First-principles data

1. arsenopyrite-type RuSbS: DFT (r2SCAN) ΔEf -0.54 eV per atom
2. SrGd2BeO5 (space group Pnma): DFT (r2SCAN) ΔEf -3.30 eV per atom